Relaxed structures from a DFT study of the Ga vacancy at the perfect basal screw dislocation in GaN (P63mc)

They can include metastable forms and reference structures, such as a clean host or a free molecule. Learned potentials proposed many of the starting structures, and made any amorphous part.

The defect in the dipole's cell (Ga287N288, charge +1), relaxed in r2SCAN:
575
Lattice="16.6421 -15.5336 1.5917 16.5744 15.5336 -1.592 0 0 12.7345" pbc="T T T"
N 23.265 7.484 -0.759
Ga 10.369 8.075 -0.608
N 12.21 7.452 -0.463
Ga 21.431 8.101 -0.54
N 21.436 10.048 -0.517
Ga 12.211 10.668 -0.483
N 21.454 4.865 -0.393
Ga 12.222 5.501 -0.399
N 17.741 7.454 -0.408
Ga 15.901 8.09 -0.394
N 15.901 10.041 -0.406
Ga 17.743 10.675 -0.408
N 15.909 4.863 -0.291
Ga 17.743 5.506 -0.295
N 17.734 12.626 -0.342
Ga 15.898 13.261 -0.317
N 12.197 2.268 -0.154
N 23.009 2.028 -0.144
Ga 15.884 2.914 -0.093
Ga 21.371 2.916 -0.064
N 17.719 2.269 -0.045
N 26.107 2.261 0.085
Ga 29.779 2.923 0.08
Ga 24.413 3.101 0.128
N 15.92 -0.318 0.179
Ga 12.232 0.323 0.2
Ga 17.749 0.319 0.193
N 3.867 2.266 0.192
Ga 15.924 -2.267 0.328
N 12.245 -2.905 0.391
N 17.762 -2.908 0.375
N 21.425 -0.369 0.353
N 10.422 -0.317 0.381
Ga 10.411 -2.26 0.52
Ga 21.441 -2.3 0.515
Ga 26.101 5.567 0.499
N 10.413 -5.476 0.612
Ga 23.237 0.309 0.625
Ga 7.612 2.9 0.561
N 7.617 4.849 0.618
Ga 23.304 -4.876 0.724
N 23.289 -2.922 0.751
N 24.281 4.882 0.784
Ga 24.211 8.109 0.804
Ga 6.704 -4.85 0.896
N 6.692 -2.896 0.939
N 27.015 -5.504 0.964
Ga 9.446 5.485 0.979
N 9.434 7.439 0.968
Ga 27.016 -2.274 1.074
N 20.502 7.451 1.07
Ga 13.138 8.087 1.134
N 13.137 10.039 1.114
Ga 20.507 10.676 1.094
N 28.849 -2.911 1.192
Ga 4.856 -2.277 1.153
N 27.019 -0.314 1.184
N 13.15 4.862 1.216
Ga 20.507 5.501 1.201
N 14.977 7.454 1.199
Ga 18.665 8.089 1.175
N 18.667 10.039 1.175
Ga 14.978 10.673 1.187
Ga 6.646 0.346 1.298
N 9.39 2.251 1.257
N 18.671 4.862 1.301
Ga 14.985 5.503 1.286
N 14.971 12.625 1.261
Ga 18.662 13.261 1.256
N 4.839 -0.326 1.369
N 32.532 -0.322 1.416
Ga 28.85 0.319 1.36
Ga 13.132 2.914 1.426
Ga 1.152 0.321 1.45
N 14.963 2.272 1.508
Ga 18.633 2.911 1.539
N 20.443 2.257 1.573
N 28.848 2.27 1.647
N 15.019 -13.268 1.655
Ga 18.692 -12.619 1.722
Ga 27.051 2.951 1.728
N 13.168 -0.316 1.806
N 18.664 -0.329 1.815
Ga 14.992 0.323 1.752
Ga 4.801 2.92 1.825
N 13.203 -10.668 1.893
N 18.707 -10.669 1.889
Ga 15.039 -10.025 1.868
N 15.005 -2.905 1.93
Ga 20.494 0.311 1.892
Ga 20.542 -10.029 1.995
N 15.02 -8.079 1.967
Ga 13.186 -7.429 2.013
Ga 18.698 -7.448 2.01
N 18.692 -5.501 2.021
Ga 15.014 -4.852 1.992
Ga 13.168 -2.263 1.959
Ga 18.68 -2.278 1.968
Ga 9.442 0.322 1.963
N 6.591 2.236 2.019
N 27.032 4.882 2.037
N 20.537 -8.081 2.111
N 13.176 -5.486 2.051
Ga 20.531 -4.877 2.117
N 9.465 -2.893 2.149
N 20.513 -2.935 2.093
N 9.487 -8.041 2.157
Ga 9.478 -4.838 2.217
Ga 6.668 5.481 2.201
Ga 24.239 -7.46 2.331
N 24.243 -5.503 2.327
N 24.243 -0.307 2.271
Ga 24.23 -2.264 2.352
Ga 23.271 5.496 2.427
N 23.281 7.441 2.406
N 7.642 -5.479 2.467
Ga 26.078 -4.865 2.541
Ga 7.639 -2.256 2.523
N 26.067 -2.907 2.624
N 10.391 4.852 2.61
Ga 10.367 8.078 2.572
Ga 21.438 8.084 2.639
N 3.924 -2.907 2.745
N 7.683 -0.314 2.744
N 12.208 7.452 2.718
N 21.442 10.035 2.666
Ga 12.207 10.669 2.698
Ga 29.777 -2.274 2.807
Ga 26.042 0.318 2.774
Ga 10.375 2.908 2.847
N 21.46 4.847 2.782
Ga 12.221 5.5 2.781
N 17.741 7.452 2.776
Ga 15.902 8.088 2.789
N 15.903 10.039 2.776
Ga 17.744 10.673 2.776
N 17.738 12.624 2.841
N 29.773 -0.32 2.941
N 15.908 4.864 2.894
Ga 17.745 5.502 2.887
Ga 15.902 13.259 2.863
N 2.08 -0.323 3.017
Ga 3.906 0.332 3.008
Ga 31.611 0.317 3.024
N 12.198 2.267 3.022
N 17.705 2.268 3.144
Ga 15.881 2.914 3.09
Ga 21.354 2.897 3.161
N 17.767 -13.267 3.286
Ga 15.943 -12.621 3.27
N 26.129 2.271 3.285
Ga 29.774 2.919 3.266
N 15.951 -10.673 3.447
N 15.91 -0.32 3.365
Ga 12.234 0.322 3.382
Ga 17.738 0.319 3.377
N 3.868 2.267 3.374
Ga 12.293 -10.009 3.51
Ga 17.786 -10.031 3.485
Ga 15.922 -2.268 3.512
N 21.404 -0.377 3.534
N 22.999 2.116 3.505
N 21.47 -10.663 3.588
N 12.259 -8.066 3.607
N 17.775 -8.084 3.591
Ga 15.94 -7.441 3.563
N 15.932 -5.494 3.586
Ga 17.77 -4.861 3.605
Ga 12.255 -4.845 3.649
N 12.247 -2.903 3.574
N 17.757 -2.914 3.56
N 10.423 -0.318 3.564
Ga 24.462 3.09 3.604
Ga 21.469 -7.454 3.72
Ga 10.427 -7.405 3.735
N 21.471 -5.502 3.723
Ga 10.411 -2.26 3.704
Ga 21.431 -2.304 3.693
Ga 7.613 2.901 3.745
Ga 26.129 5.576 3.682
N 10.415 -5.469 3.795
Ga 23.217 0.29 3.808
N 7.618 4.85 3.803
N 23.305 -8.099 3.897
Ga 23.306 -4.857 3.9
N 23.29 -2.898 3.928
N 24.306 4.93 3.975
Ga 24.214 8.085 3.989
N 27.01 -5.5 4.142
Ga 6.704 -4.846 4.085
N 6.691 -2.894 4.125
Ga 27.004 -2.268 4.245
Ga 9.446 5.487 4.161
N 9.433 7.443 4.151
Ga 4.856 -2.275 4.338
N 20.509 7.441 4.252
Ga 13.136 8.086 4.315
N 13.138 10.038 4.293
Ga 20.511 10.67 4.277
N 28.841 -2.91 4.374
N 27.001 -0.308 4.367
N 9.392 2.251 4.44
N 13.145 4.863 4.399
Ga 20.516 5.491 4.381
N 14.975 7.455 4.382
Ga 18.669 8.085 4.357
N 18.67 10.036 4.358
Ga 14.98 10.67 4.368
N 14.977 12.621 4.441
Ga 18.664 13.259 4.44
Ga 6.646 0.346 4.482
Ga 28.841 0.315 4.541
N 18.673 4.86 4.486
Ga 14.98 5.504 4.467
N 4.839 -0.325 4.553
N 32.541 -0.324 4.595
Ga 1.158 0.321 4.632
Ga 13.121 2.915 4.606
N 14.945 2.27 4.686
Ga 18.612 2.909 4.73
N 15.02 -13.268 4.842
N 20.409 2.247 4.795
N 28.851 2.266 4.844
Ga 18.694 -12.618 4.901
Ga 14.986 0.322 4.936
Ga 27.049 2.947 4.935
N 13.163 -0.317 4.991
N 18.648 -0.337 5.001
Ga 4.801 2.92 5.008
N 13.201 -10.67 5.08
N 18.707 -10.668 5.072
Ga 15.037 -10.027 5.052
N 15.004 -2.907 5.115
Ga 13.167 -2.263 5.144
Ga 9.442 0.322 5.146
Ga 20.475 0.305 5.069
Ga 20.543 -10.027 5.178
N 15.019 -8.08 5.152
Ga 13.186 -7.43 5.198
Ga 18.697 -7.448 5.193
N 13.175 -5.487 5.235
N 18.691 -5.502 5.205
Ga 15.013 -4.853 5.176
Ga 18.674 -2.282 5.151
N 6.591 2.236 5.203
N 27.036 4.879 5.229
N 20.537 -8.079 5.295
N 9.499 -8.035 5.34
Ga 20.53 -4.879 5.299
N 9.463 -2.897 5.333
N 20.508 -2.938 5.278
Ga 9.476 -4.844 5.404
Ga 6.668 5.483 5.385
Ga 24.237 -7.458 5.511
N 24.238 -5.5 5.506
Ga 24.223 -2.25 5.537
N 24.222 -0.286 5.491
N 7.641 -5.496 5.648
Ga 23.295 5.466 5.65
N 23.284 7.425 5.594
Ga 26.074 -4.867 5.717
Ga 7.639 -2.255 5.708
N 26.058 -2.91 5.799
N 10.39 4.854 5.793
Ga 10.367 8.081 5.754
Ga 21.446 8.077 5.821
N 21.443 10.029 5.85
N 3.925 -2.912 5.928
N 7.683 -0.314 5.927
Ga 26.03 0.338 5.948
N 12.208 7.455 5.902
Ga 12.215 10.661 5.88
Ga 29.785 -2.281 5.98
Ga 10.373 2.909 6.032
N 21.468 4.829 5.964
Ga 12.219 5.502 5.966
N 17.739 7.455 5.957
Ga 15.9 8.089 5.971
N 15.902 10.039 5.96
Ga 17.745 10.671 5.958
N 17.738 12.623 6.025
Ga 15.902 13.257 6.048
N 29.789 -0.329 6.11
N 15.9 4.866 6.075
Ga 17.736 5.508 6.062
N 2.081 -0.324 6.202
Ga 3.907 0.332 6.193
Ga 31.626 0.313 6.2
N 12.195 2.268 6.209
N 17.658 2.261 6.316
Ga 15.847 2.916 6.267
Ga 21.375 2.879 6.338
Ga 15.958 -12.62 6.446
Ga 29.819 2.919 6.428
N 17.777 -13.268 6.467
N 26.086 2.277 6.492
N 15.953 -10.672 6.63
N 15.903 -0.323 6.552
Ga 12.232 0.322 6.566
Ga 17.729 0.315 6.562
N 3.869 2.267 6.558
Ga 12.295 -10.011 6.7
Ga 17.788 -10.029 6.669
Ga 15.941 -7.441 6.747
N 17.757 -2.913 6.748
Ga 15.919 -2.27 6.698
N 21.392 -0.379 6.715
N 10.421 -0.319 6.748
N 21.47 -10.662 6.771
N 12.261 -8.068 6.793
N 17.777 -8.082 6.777
N 15.932 -5.494 6.77
Ga 17.77 -4.861 6.789
Ga 12.253 -4.847 6.834
N 12.246 -2.905 6.758
Ga 21.468 -7.45 6.905
Ga 10.427 -7.41 6.929
N 21.468 -5.496 6.911
Ga 10.41 -2.262 6.888
Ga 21.425 -2.302 6.872
Ga 7.612 2.901 6.929
Ga 26.108 5.55 6.874
N 10.414 -5.473 6.981
Ga 23.191 0.305 7.02
N 7.617 4.851 6.986
N 23.305 -8.094 7.081
Ga 23.304 -4.863 7.079
N 23.286 -2.901 7.109
N 22.889 2.136 7.15
N 24.294 4.916 7.203
Ga 24.21 8.078 7.176
N 27.011 -5.494 7.324
Ga 6.706 -4.853 7.267
N 6.692 -2.899 7.307
Ga 24.453 3.014 7.308
Ga 9.446 5.488 7.345
N 9.434 7.444 7.333
Ga 27.024 -2.309 7.399
N 20.505 7.44 7.432
Ga 4.857 -2.278 7.52
N 27.045 -0.343 7.5
Ga 20.508 5.497 7.541
Ga 13.136 8.086 7.5
Ga 18.666 8.086 7.539
N 13.139 10.038 7.48
N 18.669 10.036 7.541
Ga 20.51 10.67 7.458
N 28.857 -2.92 7.553
N 9.391 2.252 7.625
N 13.145 4.864 7.583
N 14.976 7.456 7.566
Ga 14.981 10.67 7.553
N 14.975 12.622 7.626
Ga 18.663 13.259 7.624
N 4.839 -0.327 7.737
Ga 6.646 0.346 7.666
Ga 28.883 0.297 7.709
N 18.66 4.868 7.663
Ga 14.979 5.506 7.652
N 32.539 -0.325 7.783
Ga 1.158 0.319 7.817
Ga 13.117 2.916 7.795
N 20.301 2.245 7.928
N 14.942 2.273 7.88
Ga 18.526 2.922 7.89
N 15.05 -13.273 8.019
N 28.93 2.24 8.009
Ga 27.182 2.941 7.995
Ga 18.694 -12.618 8.086
Ga 14.983 0.324 8.123
Ga 15.042 -10.025 8.237
N 13.161 -0.317 8.176
N 18.656 -0.335 8.193
Ga 20.475 0.324 8.24
Ga 4.801 2.92 8.193
N 13.208 -10.673 8.266
N 18.708 -10.668 8.255
N 15.021 -8.079 8.336
N 15.002 -2.907 8.301
Ga 13.165 -2.264 8.329
Ga 18.672 -2.278 8.338
Ga 9.441 0.321 8.33
Ga 20.543 -10.028 8.361
Ga 13.186 -7.432 8.383
Ga 18.699 -7.444 8.378
N 13.175 -5.489 8.42
N 18.696 -5.494 8.391
Ga 15.012 -4.854 8.361
N 6.591 2.236 8.387
N 27.041 4.842 8.414
N 9.496 -8.052 8.526
N 20.537 -8.079 8.478
Ga 20.534 -4.866 8.49
N 9.463 -2.898 8.518
N 20.518 -2.911 8.477
Ga 9.475 -4.846 8.589
Ga 6.668 5.483 8.568
Ga 24.238 -7.456 8.695
N 24.243 -5.493 8.69
Ga 24.225 -2.306 8.715
N 24.254 -0.31 8.69
N 7.642 -5.499 8.831
N 23.269 7.44 8.779
Ga 26.083 -4.868 8.906
Ga 7.639 -2.258 8.891
Ga 23.318 5.466 8.873
Ga 10.368 8.077 8.939
N 26.076 -2.895 8.984
N 10.39 4.854 8.977
Ga 21.442 8.083 9.003
N 21.439 10.035 9.033
N 3.924 -2.911 9.111
N 7.683 -0.315 9.111
Ga 26.093 0.102 9.08
N 12.209 7.454 9.087
N 17.739 7.458 9.142
N 15.901 10.041 9.145
Ga 12.214 10.665 9.066
Ga 17.744 10.673 9.142
Ga 29.784 -2.283 9.17
Ga 10.372 2.909 9.217
N 21.45 4.848 9.151
Ga 12.22 5.502 9.151
Ga 15.899 8.091 9.157
N 17.736 12.624 9.208
Ga 15.9 13.258 9.233
N 29.783 -0.33 9.306
N 24.875 2.513 9.341
N 15.902 4.867 9.26
Ga 17.737 5.513 9.25
N 2.08 -0.325 9.387
Ga 3.906 0.332 9.377
Ga 31.622 0.314 9.389
N 12.195 2.268 9.397
Ga 21.164 2.984 9.41
N 17.665 2.271 9.521
Ga 15.849 2.919 9.465
Ga 15.957 -12.622 9.637
N 26.124 2.328 9.586
Ga 29.806 2.925 9.636
N 17.777 -13.269 9.654
N 15.907 -0.32 9.736
Ga 17.732 0.323 9.748
N 3.868 2.267 9.742
N 15.956 -10.673 9.815
Ga 12.231 0.323 9.752
Ga 12.29 -10.01 9.887
Ga 17.79 -10.028 9.853
Ga 15.942 -7.439 9.931
N 12.245 -2.906 9.942
N 17.757 -2.909 9.934
Ga 15.918 -2.268 9.881
N 10.421 -0.318 9.932
N 21.494 -0.289 9.911
N 21.47 -10.662 9.955
N 12.26 -8.07 9.976
N 17.778 -8.081 9.959
N 15.934 -5.492 9.954
Ga 17.77 -4.857 9.975
Ga 12.251 -4.849 10.017
Ga 21.468 -7.454 10.088
Ga 10.421 -7.422 10.115
N 21.471 -5.499 10.092
Ga 10.41 -2.261 10.072
Ga 21.449 -2.286 10.064
Ga 7.611 2.901 10.113
Ga 26.033 5.506 10.067
N 10.414 -5.478 10.164
N 7.617 4.851 10.169
N 23.306 -8.094 10.263
Ga 23.305 -4.872 10.269
N 23.296 -2.905 10.3
Ga 23.333 0.14 10.297
Ga 6.705 -4.854 10.449
N 24.251 4.923 10.417
Ga 24.213 8.081 10.351
N 27.014 -5.499 10.507
N 6.691 -2.899 10.49
Ga 9.446 5.487 10.53
N 9.435 7.443 10.518
Ga 27.021 -2.294 10.623
N 20.505 7.451 10.618
Ga 20.507 10.676 10.64
N 28.851 -2.911 10.741
Ga 4.857 -2.277 10.703
N 27.015 -0.297 10.718
Ga 13.136 8.087 10.686
Ga 18.664 8.091 10.724
N 13.137 10.04 10.664
N 18.667 10.04 10.726
Ga 14.978 10.673 10.738
Ga 6.646 0.346 10.85
N 9.39 2.252 10.809
N 13.148 4.863 10.767
N 18.669 4.865 10.847
Ga 14.982 5.506 10.839
Ga 20.503 5.514 10.768
N 14.976 7.456 10.751
N 14.971 12.625 10.811
Ga 18.661 13.261 10.808
N 4.839 -0.326 10.921
Ga 28.863 0.321 10.899
N 32.537 -0.324 10.969
Ga 1.156 0.32 11.002
Ga 13.121 2.916 10.982
N 14.947 2.273 11.071
N 20.455 2.274 11.072
Ga 18.606 2.919 11.073
N 15.039 -13.272 11.213
N 28.839 2.27 11.184
Ga 18.694 -12.619 11.272
Ga 14.986 0.324 11.307
Ga 27.061 2.973 11.324
N 13.21 -10.669 11.449
N 18.708 -10.669 11.439
Ga 15.045 -10.023 11.42
N 13.163 -0.317 11.359
N 18.685 -0.318 11.36
Ga 4.8 2.919 11.377
Ga 20.543 -10.029 11.545
N 15.021 -8.078 11.519
Ga 15.013 -4.852 11.544
N 15.003 -2.906 11.484
Ga 13.166 -2.264 11.512
Ga 18.683 -2.272 11.518
Ga 9.441 0.322 11.514
Ga 20.513 0.328 11.451
Ga 13.186 -7.43 11.565
Ga 18.7 -7.445 11.561
N 13.176 -5.487 11.602
N 18.697 -5.496 11.573
N 20.522 -2.915 11.641
N 6.59 2.236 11.57
N 27.036 4.883 11.6
N 9.493 -8.065 11.705
N 20.537 -8.081 11.661
Ga 20.534 -4.869 11.668
N 9.464 -2.897 11.701
Ga 9.475 -4.844 11.77
Ga 6.668 5.482 11.752
Ga 24.239 -7.459 11.88
N 24.245 -5.499 11.876
Ga 24.254 -2.331 11.928
N 24.299 -0.385 11.876
N 7.642 -5.494 12.014
Ga 23.273 5.537 11.958
Ga 26.089 -4.882 12.095
Ga 7.639 -2.257 12.074
N 26.091 -2.926 12.18
N 10.391 4.853 12.161
N 3.923 -2.907 12.294
N 7.683 -0.315 12.294
Ga 26.07 0.312 12.339
Ga 29.779 -2.273 12.359
Ga 10.374 2.909 12.401
N 29.771 -0.317 12.486
N 2.078 -0.323 12.571
Ga 3.905 0.332 12.561
Ga 31.613 0.317 12.573
N 17.774 -13.268 12.839
Ga 15.954 -12.62 12.824
N 15.955 -10.673 12.999
Ga 17.789 -10.029 13.037
N 21.47 -10.663 13.139
Ga 12.291 -10.004 13.059
N 17.777 -8.082 13.142
Ga 15.942 -7.439 13.115
N 15.935 -5.492 13.136
N 12.259 -8.065 13.159
Ga 17.772 -4.858 13.156
Ga 12.251 -4.848 13.2
Ga 21.467 -7.455 13.271
Ga 10.419 -7.418 13.28
N 21.468 -5.503 13.272
N 23.306 -8.096 13.448
